Simulation summary

| compound | method | remark | substitutional formation energy E<sub>form</sub> (Al supplied by solid aluminum, Cu removed to solid copper) [eV] | segregation energy ΔE<sub>seg</sub> referenced to a like site 3.7 Å beneath the surface (negative values favour this site) [eV] |
|---|---|---|---|---|
| one Al atom filling a monovacancy 1.2 Å beneath the Cu(110) surface | BEEF-vdW on rescaled rev-vdW-DF2 geometries | the same calculation in rev-vdW-DF2 missed its lab check on pure metals | -0.64 | 0.00 |